First-principles data

Task: estimate the B2GP-PLYP-D3(BJ)//ωB97X-D3(BJ) result for the gas-phase dissociative electron attachment e⁻ + HfEt(NMe2)2 → Hf(NMe2)2 + C2H5⁻ (remark: not checked against measurements).
Answer: thermochemical threshold energy at 0 K 3.02 eV

Q: What does r2SCAN+rVV10 give for a shorted MIM structure with TiN(001) plates and a (001)-oriented P4mm PbTiO3 insulator (16 cation planes thick, ending in TiO2 below and PbO above, rock-salt TiN strained to fit the film, abrupt single-domain model, polarized away from the top interface, planes counted from the interface that the polarization points away from) (remark: not checked against measurements; the electrode is strained by up to 8.1%)?
A: The mean cation Bader charge in cation plane 7 is 1.42 e, the mean cation Bader charge in cation plane 8 is 2.28 e, the mean cation Bader charge in cation plane 9 is 1.43 e, the mean cation Bader charge in cation plane 10 is 2.28 e, the mean cation Bader charge in cation plane 11 is 1.43 e and the mean cation Bader charge in cation plane 12 is 2.27 e.

Q: What does ωB97M-V/C-PCM//B3LYP-D4 give for the aqueous cleavage of the Hf-O bond of Hf(OH)3-OAl(OH)2(H2O) (a cluster model of doped or mixed HfO2) by H2O2 (keeping its O-O bond) (3 further explicit waters, etchant at 1 mol/L, a path on which the metal first binds the new group) (remark: this method missed its lab check; the metal has fewer neighbors than in many solids, so may react far more easily than its film; the metal may hold too few waters; ωB97M-V's barriers on metals are below measured ones; forms with a further bridge, which can be much lower, were left out)?
A: The Gibbs energy barrier at 25 °C (largest rise from the reactants or any minimum reached first) is 66.7 kJ/mol and the log10 of the Eyring rate per bond in s⁻¹ (25 °C, 1 mol/L of etchant) is 1.1.

Q: What does r2SCAN give for an In atom (bonded to 6 O at 2.08 to 2.40 Å) in a-InGaZnO4 obtained at a quenching rate of 270 K ps⁻¹ (defect-free, quenched sample 6) (remark: such values missed their lab check, which had only other elements; a learned potential made the glass; the sign means little, as η is near 1)?
A: The quadrupole coupling C_Q of ¹¹⁵In is 188 MHz and the field-gradient asymmetry η is 0.95.

Q: What does PBE0-D3(BJ) give for the gas-phase reaction Hf(NMe2)3(OtBu) → Hf(NMe2)3(OH) + Me2C=CH2 (remark: not checked against measurements)?
A: The reaction enthalpy at 298 K is 78.5 kJ/mol and the reaction entropy at 298 K and 1 bar is 190 J/(mol K).

Q: What does PBEsol give for the step edge parallel to [010] between (100) terraces of molybdenum (Im-3m) (unreconstructed, one layer high, from the vicinal (301) surface with terraces 4.7 Å wide, for the Mo atom with 8 neighbours within 3.25 Å)?
A: The outward displacement from the bulk site (normal to the vicinal surface) is -0.21 Å, the mean change in its bond lengths from the bulk is -3.3 % and the centre of its occupied d states (relative to the Fermi level) is -2.20 eV.

Q: What does PBEsol ΔSCF on r2SCAN geometries give for a W atom (bonded to 2 O at 2.20 to 2.34 Å and 9 W at 2.65 to 3.28 Å; in the electrode's outer plane) in a stack of W(110)/a-HfO2/W(110) stack with 6.2 extra O atoms per nm² (remark: atoms' shifts narrowly missed their lab check; one small model of the interface; the stack has a lower, rebuilt form)?
A: The core-level W 4f7/2 binding energy (from the Fermi level, calibrated to one measured line) is 31.30 eV, the core-level W 4f binding-energy shift (relative to the mean line inside the electrode) is 0.18 eV, the initial-state part of the W 4f shift (relative to the mean line inside the electrode) is 0.27 eV and the final-state (screening) part of the W 4f shift (relative to the mean line inside the electrode) is -0.09 eV.

Task: estimate the HSE06-D3(BJ)//r2SCAN+rVV10 result for the reaction Si2H6(g) → SiH3* + SiH3* (dissociative adsorption) at the two atoms of one dimer (bare Si and bare Si) on H-passivated Si(001)-2×1, except at the reaction site, with a single Sb atom in the closest non-bonded top-layer site of the same type (no H on Sb, 2.36 nm² cell) (remark: not checked against measurements).
Answer: adsorption energy before reaction (negative if bound) -0.68 eV and reaction energy (from the separated reactants to the product) -2.89 eV